[PET-OMat-S (machine-learned potential)] TaNbN₂ (P321), neutral antisite tantalum on the niobium sublattice (TaNb) (6-fold site), 36-atom supercell, referenced to the pure elements: E_form = -0.3 eV
[HSE06] Ca₂PdAu (P4/mmm), neutral hydrogen interstitial (Hᵢ), 32-atom supercell, referenced to the pure elements (remark: doubtful: it includes the strain energy of another functional's geometry): E_form = -0.3 eV
[PBEsol] ScPt5Si (P4/mmm), neutral Pt-on-Si antisite, 28-atom cell, from the pure elements: E_form = 4.3 eV
[WC] MgCd₄Zn₂Te₇ (Imm2), neutral tellurium interstitial (Teᵢ), 28-atom supercell, referenced to the pure elements (remark: doubtful: it includes the strain energy of another functional's geometry): E_form = 1.7 eV
[SevenNet-0 (machine-learned potential)] Cd₂HgSe₂Te (Cm), neutral tellurium vacancy (VTe), 36-atom supercell, referenced to the pure elements: E_form = 1.7 eV
[LDA] Mg₂Ni₃Si Laves phase, neutral magnesium vacancy (VMg), 24-atom supercell, referenced to the pure elements (remark: doubtful: the cell isn't fully relaxed): E_form = 2.0 eV
[LDA] Ti₂Sn (I4/mmm), neutral oxygen interstitial (Oᵢ), 27-atom simulation cell, Sn-rich chemical potentials (remark: doubtful: it includes the strain energy of another functional's geometry): E_form = -5.4 eV
[r2SCAN-L] Ti₅Hf₂C₂N₅ (P1̄), neutral nitrogen vacancy (VN) (next to 3 Hf and 3 Ti), 28-atom supercell, referenced to the pure elements (remark: doubtful: it includes the strain energy of another functional's geometry): E_form = 3.3 eV
[PET-OMat-S (machine-learned potential)] CoNiCu₂ (P3m1), neutral nickel vacancy (VNi), 36-atom supercell, referenced to the pure elements: E_form = 1.6 eV
[HSE06] MgCdZn₂Te₄ (I4̄), neutral antisite cadmium on the zinc sublattice (CdZn) (site 1 of 2), 40-atom supercell, referenced to the pure elements (remark: doubtful: it includes the strain energy of another functional's geometry): E_form = 0.1 eV
[LDA] TiNb2Ru4Al (R-3m), neutral Ru-on-Al antisite, 32-atom cell, from the pure elements (remark: doubtful: it includes the strain energy of another functional's geometry): E_form = 2.6 eV
[MACE-MPA-0 (machine-learned potential)] Ta3TiVC5 (R3m), neutral V-on-Ti antisite, 40-atom cell, from the pure elements: E_form = 1.0 eV
[r2SCAN] Mn₂NiGe (P4/mmm), neutral antisite manganese on the germanium sublattice (MnGe), 32-atom supercell, referenced to the pure elements: E_form = 0.9 eV
[PBEsol+SOC] Mg2PbSnSe4 (Pmm2), neutral Se vacancy (site 1 of 4), 32-atom cell, from the pure elements (remark: doubtful: it includes the strain energy of another functional's geometry): E_form = 2.7 eV
[r2SCAN+rVV10] FeB-type YCu (Pnma), neutral copper vacancy (VCu), 32-atom simulation cell, Cu-rich chemical potentials: E_form = 1.0 eV
[optB88-vdW] TcBr₃ (Pmmn), neutral technetium vacancy (VTc), 32-atom simulation cell, Br-rich chemical potentials: E_form = -2.0 eV